Calculated properties

With transition-state theory on optB88-vdW//r²SCAN+rVV10, we obtain for the reaction N-H* + RuCpEt(CO)2 → N-RuEt(CO)2* + CpH (RuCpEt(CO)2 = dicarbonyl(cyclopentadienyl)(ethyl)ruthenium) at a full inhibitor layer of acetylacetone (enol) (bound by Hacac + NH2* → C5H7O2* + NH3; 3.4 per nm²), less one molecule per cell, on amorphous Si3N4 with 4.3 NH2 and 4.3 NH per nm² (1.16 nm² cell, gas at 10 Pa) (remark: not checked against measurements; an unconfirmed saddle; its edge-sharing tetrahedra may be unusually reactive; one patch of a glass that a learned potential made; the slab has a lower form; with estimated vibrations) a Arrhenius activation energy of the reaction from the adsorbed state (250 °C) of 2.47 eV, a log10 of the rate constant of the reaction from the adsorbed state in s⁻¹ (250 °C) of -11.5, a log10 of the reverse rate constant in s⁻¹ (250 °C) of 9.7 and a log10 of the reaction probability per collision (250 °C) of -19.5.
Calculations on the reaction [C7H17NO2Si]H* + MoO2Cl2 → [C7H17NO2Si]MoO2Cl* + HCl at a full inhibitor layer of (3-aminopropyl)triethoxysilane (bound by APTES + H* → SiC7H18NO2* + C2H6O; 1.4 per nm²), less one molecule per cell, on a-SiO2 slab with 4.1 surface OH per nm² (in-plane cell area 1.45 nm², pressure of the gas 10 Pa) with transition-state theory on ωB97M-V//r²SCAN+rVV10 (remark: not checked against measurements; one patch of a glass that a learned potential made; the slab has a lower form; with estimated vibrations) yield a Arrhenius activation energy of the reaction from the adsorbed state (400 °C) of 1.43 eV, a log10 of the rate constant of the reaction from the adsorbed state in s⁻¹ (400 °C) of 3.3, a log10 of the reverse rate constant in s⁻¹ (400 °C) of 10.9 and a log10 of the reaction probability per collision (400 °C) of -5.5.
With transition-state theory on r²SCAN+rVV10, we obtain for the reaction HfI4 → HfI3* + I* at a full inhibitor layer of butanal (bound by butanal → C4H7O* + ½ H2; 3.8 per nm²) on bare Ru(0001) (1.57 nm² cell, gas at 10 Pa) (remark: not checked against measurements; from a constrained structure, not a true saddle; the inhibitors move aside, over an unknown barrier; the rate leaves out the wait in a deeper state, so may be far too fast; the top may be a constrained point on the way into the layer; with estimated vibrations) a Arrhenius activation energy of the reaction from the adsorbed state (250 °C) of 0.35 eV, a log10 of the prefactor of the reaction from the adsorbed state in s⁻¹ (250 °C) of 12.1, a log10 of the rate constant of the reaction from the adsorbed state in s⁻¹ (250 °C) of 8.7, a log10 of the reverse rate constant in s⁻¹ (250 °C) of -10.5 and a log10 of the reaction probability per collision (250 °C) of -4.2.
With transition-state theory on optB88-vdW//r²SCAN+rVV10, we obtain for the reaction HfCp(NMe2)3 → Hf(C5H5)(NMe2)2* + NMe2* (HfCp(NMe2)3 = (cyclopentadienyl)tris(dimethylamido)hafnium) at a full inhibitor layer of butanethiol (bound by BuSH → C4H9S* + ½ H2; 6.1 per nm²) on clean copper (111) surface (in-plane cell area 1.48 nm², pressure of the gas 10 Pa) (remark: not checked against measurements; a surface atom is drawn up, over an unknown barrier; from a constrained structure, not a true saddle; includes a rearrangement of the surface; the inhibitors move aside, over an unknown barrier; with estimated vibrations) a Arrhenius activation energy of the reaction from the adsorbed state (250 °C) of 2.39 eV, a log10 of the rate constant of the reaction from the adsorbed state in s⁻¹ (250 °C) of -13.2 and a log10 of the reaction probability per collision (250 °C) of -26.5.
With transition-state theory on rev-vdW-DF2//r²SCAN+rVV10, we obtain for the reaction MoCl5 → MoCl4* + Cl* at a full inhibitor layer of bis(dimethylamino)dimethylsilane (bound by SiMe2(NMe2)2 → SiC4H12N* + C2H6N*; 1.1 per nm²), less one molecule per cell, on bare TiN(100) slab (in-plane cell area 1.78 nm², pressure of the gas 10 Pa) (remark: not checked against measurements; with estimated vibrations) a Arrhenius activation energy of the reaction from the adsorbed state (400 °C) of 0.84 eV, a log10 of the rate constant of the reaction from the adsorbed state in s⁻¹ (400 °C) of 6.9, a log10 of the reverse rate constant in s⁻¹ (400 °C) of 4.5 and a log10 of the forward rate per site in s⁻¹, ignoring the reverse reaction (400 °C) of 4.1.
With transition-state theory on optB88-vdW//r²SCAN+rVV10, we obtain for the reaction Hf(NEtMe)4 → C12H31HfN4* + H* (by C-H scission, on the surface's metal atoms; Hf(NEtMe)4 = tetrakis(ethylmethylamido)hafnium) on W(110) with a (2×1) overlayer of 0.5 ML O in threefold hollow sites (in-plane cell area 1.13 nm², pressure of the gas 10 Pa) (remark: r2SCAN+rVV10 missed its lab check on sticking probabilities; crowded by its periodic images; with estimated vibrations) a Arrhenius activation energy of the reaction from the adsorbed state (250 °C) of 0.34 eV, a log10 of the rate constant of the reaction from the adsorbed state in s⁻¹ (250 °C) of 9.5, a log10 of the reverse rate constant in s⁻¹ (250 °C) of 4.5 and a log10 of the reaction probability per collision (250 °C) of 0.0.
Calculations on the reaction O-H* + MoO2Cl2 → O-MoO2Cl* + HCl at a full inhibitor layer of (dimethylamino)trimethylsilane (bound by SiMe3(NMe2) + H* → SiC3H9* + C2H7N; 2.7 per nm²), less one molecule per cell, on amorphous Al2O3 with 7.2 OH per nm² (1.11 nm² cell, gas at 10 Pa) with transition-state theory on HSE06-D3(BJ)//r²SCAN+rVV10 (remark: not checked against measurements; one patch of a glass that a learned potential made; the slab has a lower form; with estimated vibrations) yield a Arrhenius activation energy of the reaction from the adsorbed state (400 °C) of 0.73 eV, a log10 of the rate constant of the reaction from the adsorbed state in s⁻¹ (400 °C) of 7.7, a log10 of the reverse rate constant in s⁻¹ (400 °C) of 9.9, a log10 of the rate constant of desorption of the gaseous product in s⁻¹ (400 °C) of 13.0 and a log10 of the reaction probability per collision (400 °C) of 0.0.
With transition-state theory on r²SCAN+rVV10, we obtain for the reaction Mo(CO)6 → Mo(CO)5* + CO on amorphous HfO2 with 6.7 OH per nm² (1.19 nm² cell, gas at 10 Pa) (remark: this method missed its lab check on sticking probabilities; one patch of a glass that a learned potential made) a Arrhenius activation energy of the reaction from the adsorbed state (250 °C) of 1.05 eV, a log10 of the prefactor of the reaction from the adsorbed state in s⁻¹ (250 °C) of 12.8, a log10 of the rate constant of the reaction from the adsorbed state in s⁻¹ (250 °C) of 2.7, a log10 of the reverse rate constant in s⁻¹ (250 °C) of 7.0 and a log10 of the reaction probability per collision (250 °C) of -8.1.
With transition-state theory on optB88-vdW//r²SCAN+rVV10, we obtain for the reaction Si-H* + SiMe3(NMe2) → Si-SiMe3* + HNMe2 (SiMe3(NMe2) = (dimethylamino)trimethylsilane) on Si(100)-(2×1) with two H per dimer, one on each dimer atom (in-plane cell area 1.18 nm², pressure of the gas 10 Pa) (remark: r2SCAN+rVV10 missed its lab check on sticking probabilities) a Arrhenius activation energy of the reaction from the adsorbed state (250 °C) of 1.38 eV, a log10 of the rate constant of the reaction from the adsorbed state in s⁻¹ (250 °C) of -2.2, a log10 of the reverse rate constant in s⁻¹ (250 °C) of 0.2 and a log10 of the reaction probability per collision (250 °C) of -14.3.